Stillinger-Weber (force field) gives ordered Cd<sub>0.5</sub>Zn<sub>0.5</sub>Se (P3m1, no. 156) (same cell size and shape as CdZnS<sub>2</sub>) a min. optical phonon freq. at Γ (imag. as negative) of 93.26 1/cm.

DFT-LDA predicts that Na4SnS4 (P-421c) (-2% uniaxial strain along [110]) has a hole eff. mass (directional harmonic avg.) of 0.889 m_0, an elastic strain energy of 1.041 meV per atom and a uniaxial normal stress (compression negative) of -0.825 GPa.

DFT (PBE) predicts that Fe<sub>4</sub>MnNb (P-6m2, no. 187) (ε<sub>biax</sub> = +1% in the (0001) plane) has a magnetic moment of 1.70 μ_B/atom.

DFT (PBEsol) gives Nb<sub>2</sub>AlLaO<sub>8</sub> (Cm, no. 8) a theoretical E<sub>gap</sub> of 2.95 eV.